Computed values

With RPBE//rev-vdW-DF2, we obtain for scission of surface-bound Ir(CO)₃ into surface-bound Ir(CO)₂ and CO on Ir(211) (remark: this method puts whole depositions too far uphill) a reaction energy at infinite separation of the adsorbed species of -0.87 eV. With rev-vdW-DF2, we obtain for Mo(CH₂CHCHCH₂)* + O* → Mo(CH₂CHCCH₂)* + OH* on Mo(110) (remark: this method puts whole depositions too far uphill; a bond is so stretched that an adsorbate may be little more than its pieces) a reaction energy at infinite separation of the adsorbed species of 0.96 eV. Calculations on an N atom (bonded to H and 2 C; donating an H bond to F) of intact adsorbed imidazole on amorphous SiO₂ with a surface fluorine density of 4.1 nm⁻² (at a coverage of 0.69/nm²) with PBEsol ΔSCF on r²SCAN+rVV10 geometries (remark: not checked against measurements; one small patch, and a learned potential made the glass; the surface is metastable, as it has a lower form) yield a core-level N 1s binding-energy shift (relative to N bonded to H and 2 C in gaseous imidazole) of 0.96 eV. With PBE0-D4//rev-vdW-DF2, we obtain for solid Ru(C6H8)(C6H6) (C6H8 has SMILES C1=CCCC=C1) (molecular crystal, space group P212121, 4 formula units per primitive cell) (remark: the same calculation in rev-vdW-DF2 missed its lab check on differences between like compounds) a ΔE_sub (static, no vibrations) of 89.0 kJ mol⁻¹, a molar enthalpy of sublimation at T = 298 K of 82.9 kJ mol⁻¹ and a D4 London dispersion contribution to the sublimation energy (no vibrations) of 97.9 kJ mol⁻¹. Calculations on the reaction SiH3* → SiH2* + H* on Si-terminated IrSi(011) (axes b < a < c) with rev-vdW-DF2 (remark: the saddle is mainly another motion than the bond's breaking; further bonds break past the saddle) yield a TS Si···H distance (bond cleavage) of 2.49 angstrom, an absolute value of the transition-state imaginary frequency, frozen slab of 88 cm⁻¹, a transition-state net Bader charge of the adsorbate of 0.68 e and an E_ZPE(TS) − E_ZPE(IS) of -0.07 eV. Calculations on the gas-phase dissociation InMe2(dmae)⁺ → InMe2⁺ + dmae (dmae: 2-dimethylaminoethoxo) with ωB97M-V//ωB97X-D3(BJ) (remark: not checked against measurements) yield a fragmentation energy at 0 K of 2.10 eV. Calculations on oxygen vacancy (V_O) close to the interface between amorphous HfO₂ and amorphous InGaZnO₄ (layer: amorphous HfO₂, distance from interface 1: 4.3 Å, bonded atoms: 3 Hf, Fermi level: VBM of a-InGaZnO₄, reference: O₂ molecules) with HISS (remark: one site in one model; a nearby site is lower; a lower state of another sort isn't counted; includes a wider rearrangement of the stack; a lower structure may be missing; not checked against measurements) yield an E_f (q = +2) of -3.23 eV. Calculations on the gas-phase abstraction TiF4 + CH3 → TiF3 + CH3F with CCSD(T)//ωB97X-D3(BJ) (remark: the same calculation in ωB97M-V missed its lab check on transition metals' reaction enthalpies) yield a heat of reaction ΔH at 298 K of 89.1 kJ mol⁻¹.